DFT results

[r²SCAN] Sr5NbN5 (Pbcm): avg. Bader charge (Sr) = 1.42 e, avg. Bader charge (Nb) = 2.15 e, avg. Bader charge (N) = -1.85 e
[r²SCAN+rVV10] FrCdAuS2 (Cmme, #67): avg. Bader charge (Fr) = 0.83 e, avg. Bader charge (Cd) = 0.88 e, avg. Bader charge (Au) = 0.01 e, avg. Bader charge (S) = -0.86 e
[r²SCAN] K2VS2F (P-3m1, #164): avg. Bader charge (K) = 0.83 e, avg. Bader charge (V) = 1.57 e, avg. Bader charge (S) = -1.18 e, avg. Bader charge (F) = -0.87 e
[r²SCAN] La2PdAg (P21/m, #11): avg. Bader charge (La) = 1.35 e, avg. Bader charge (Pd) = -1.52 e, avg. Bader charge (Ag) = -1.18 e
[r²SCAN] MgSO3 (Pnma, #62): avg. Bader charge (Mg) = 1.78 e, avg. Bader charge (S) = 2.60 e, avg. Bader charge (O) = -1.46 e
[r²SCAN] ZrPt6Cu5 (Cmmm, #65): avg. Bader charge (Zr) = 1.91 e, avg. Bader charge (Pt) = -0.59 e, avg. Bader charge (Cu) = 0.33 e
[r²SCAN] Sc3Co2Ga9 (Immm, #71): avg. Bader charge (Sc) = 1.50 e, avg. Bader charge (Co) = -0.45 e, avg. Bader charge (Ga) = -0.40 e
[r²SCAN] ordered Sr0.5Ca0.5NiIn2 (Amm2, #38): avg. Bader charge (Sr) = 1.31 e, avg. Bader charge (Ca) = 1.37 e, avg. Bader charge (Ni) = -0.77 e, avg. Bader charge (In) = -0.29 e
[r²SCAN] stannite-type CuZn2GaSe4: avg. Bader charge (Cu) = 0.42 e, avg. Bader charge (Zn) = 0.82 e, avg. Bader charge (Ga) = 1.08 e, avg. Bader charge (Se) = -0.79 e
[r²SCAN] Ti6SnBi (Pm-3): avg. Bader charge (Ti) = 0.57 e, avg. Bader charge (Sn) = -1.77 e, avg. Bader charge (Bi) = -1.63 e
[r²SCAN+rVV10] KAuTe2 (P4/mbm): avg. Bader charge (K) = 0.80 e, avg. Bader charge (Au) = -0.28 e, avg. Bader charge (Te) = -0.26 e
[r²SCAN] MgAgGa4 (P2/m): avg. Bader charge (Mg) = 1.53 e, avg. Bader charge (Ag) = -0.22 e, avg. Bader charge (Ga) = -0.33 e
[r²SCAN+rVV10] C11H13N2O2PS (P-1, #2): avg. Bader charge (C) = 0.25 e, avg. Bader charge (H) = 0.06 e, avg. Bader charge (P) = 3.26 e, avg. Bader charge (O) = -1.28 e, avg. Bader charge (N) = -1.60 e, avg. Bader charge (S) = -1.05 e
[r²SCAN+rVV10] WS8Cl6 (P-1, #2): avg. Bader charge (W) = 2.49 e, avg. Bader charge (S) = 0.02 e, avg. Bader charge (Cl) = -0.44 e
[r²SCAN] Zn3(OH)2F4 (Pnnm): avg. Bader charge (Zn) = 1.47 e, avg. Bader charge (O) = -1.25 e, avg. Bader charge (H) = 0.62 e, avg. Bader charge (F) = -0.79 e
[r²SCAN] La3Au8Ge3 (C2/m, #12): avg. Bader charge (La) = 1.70 e, avg. Bader charge (Au) = -0.66 e, avg. Bader charge (Ge) = 0.06 e
[r²SCAN+rVV10] Au2Bi2Sb (R-3m, #166): avg. Bader charge (Au) = -0.59 e, avg. Bader charge (Bi) = 0.34 e, avg. Bader charge (Sb) = 0.51 e
[r²SCAN] TlAsTeO6 (P312, #149): avg. Bader charge (Tl) = 0.88 e, avg. Bader charge (As) = 2.83 e, avg. Bader charge (Te) = 3.39 e, avg. Bader charge (O) = -1.18 e
[r²SCAN+rVV10] CaInSnBi (Pmmm, #47): avg. Bader charge (Ca) = 1.34 e, avg. Bader charge (In) = -0.15 e, avg. Bader charge (Sn) = -0.46 e, avg. Bader charge (Bi) = -0.74 e
[r²SCAN+rVV10] C8H4ClN2OTl (P21/c, #14): avg. Bader charge (Tl) = 0.78 e, avg. Bader charge (C) = 0.21 e, avg. Bader charge (O) = -0.71 e, avg. Bader charge (N) = -0.90 e, avg. Bader charge (H) = 0.07 e, avg. Bader charge (Cl) = -0.25 e
[r²SCAN+rVV10] C6H14Cl2N8Sn (P21/c, #14): avg. Bader charge (Sn) = 1.92 e, avg. Bader charge (C) = 0.58 e, avg. Bader charge (N) = -0.84 e, avg. Bader charge (H) = 0.20 e, avg. Bader charge (Cl) = -0.72 e
[r²SCAN+rVV10] IrBr3Cl (Cc, #9): avg. Bader charge (Ir) = 0.87 e, avg. Bader charge (Br) = -0.17 e, avg. Bader charge (Cl) = -0.36 e
[r²SCAN] Lu5As2O10Cl (C2/m, #12): avg. Bader charge (Lu) = 2.23 e, avg. Bader charge (As) = 1.74 e, avg. Bader charge (O) = -1.38 e, avg. Bader charge (Cl) = -0.79 e
[r²SCAN] BaZn4Sn3 (P4/mmm): avg. Bader charge (Ba) = 1.26 e, avg. Bader charge (Zn) = 0.02 e, avg. Bader charge (Sn) = -0.44 e